Simulation summary

At the r²SCAN with HSE06 band edges level, nickel incorporated on the gallium sublattice (NiGa) in AgGaSiS4 in I-4, No. 82 (remark: further charges may be stable) shows an E(+/0) - E_VBM of 0.44 eV, a donor ionization energy (+/0) of 3.12 eV, an acceptor ionization energy (0/−) of 1.28 eV, an E_CBM - E(0/−) of 2.27 eV, an E(−/2−) - E_VBM of 3.01 eV and an E_CBM - E(−/2−) of 0.54 eV.
At the HSE06 hybrid DFT level, the (013) facet of weberite-type Ag2MgFeF7 (outermost layer 2 F, subsurface F, from the bulk band edges) shows an electron affinity (EA) of 4.0 eV.
At the r²SCAN with HSE06 band edges level, a boron-on-aluminum antisite defect (BAl) in Ba8Al10O5(BO3)12 in P-1, No. 2 (2i site, fractional coordinates 0.05, 0.16, 0.01, growth regime where this defect forms most readily) (remark: further charges may be stable) shows a formation energy (charge 0, Fermi level at VBM) of 0.62 eV.
According to r²SCAN+rVV10, the (101) facet of Ca5SnTe6 in C2/m, No. 12 (outermost layer Ca2Te2 (out of Ca5SnTe6), subsurface Ca5SnTe6, from the bulk band edges) has an electron affinity (EA) of 2.5 eV.
According to r²SCAN with HSE06 band edges, arsenic incorporated on the sulfur sublattice (AsS) in Ag3Cu3P2S8 in P1, No. 1 (site at 0.86 0.82 0.28, multiplicity 1, Wyckoff letter a) (remark: further charges may be stable) has an acceptor ionization energy (0/−) of 1.07 eV and an E_CBM - E(0/−) of 1.26 eV.
According to r²SCAN+rVV10, a self-trapped hole (STH) in iodosyl sulfate in C2/c, No. 15 has a polaron binding energy of 0.56 eV, a level position above the VBM of 1.57 eV, a strain energy of the distorted lattice of 1.01 eV and a barrier height for site-to-site hopping of 0.10 eV.
At the r²SCAN+U level, the (112) facet of low-temperature tetragonal La2NiO4 (outermost layer O, subsurface half a plane of O and LaO, from the bulk band edges) shows an electron affinity (EA) of 1.6 eV.
According to r2SCAN meta-GGA, the (100) facet of Mn4As3 in C2/m, No. 12 (outermost layer Mn, subsurface As) has a work function φ of 4.0 eV.
According to r2SCAN meta-GGA, the (211) facet of Cu2ScO4 in I41/a, No. 88 (outermost layer Cu, subsurface O) has a work function φ of 4.9 eV.
According to r2SCAN meta-GGA, lead zirconate in Pbam, No. 55 has a nearest-neighbour Zr–O distance of 2.04 Å and a nearest-neighbour Pb–O distance of 2.41 Å.
At the r²SCAN+rVV10 with HSE06 band edges level, an yttrium vacancy defect (VY) in Ba2YGaTe5 in Cmc21, No. 36 (optimal growth conditions for forming the defect) (remark: further charges may be stable) shows a defect formation enthalpy with the Fermi energy at midgap of 1.65 eV.
According to HSE06 hybrid DFT, an oxygen vacancy defect (VO) in wolframite indium niobate (4g site at (0.24, 0.12, 0.6)) (remark: further charges may be stable) has an E(2+/0) - E_VBM of 3.36 eV, an E_CBM - E(2+/0) of 1.51 eV, an acceptor ionization energy (0/−) of 3.98 eV and an E_CBM - E(0/−) of 0.89 eV.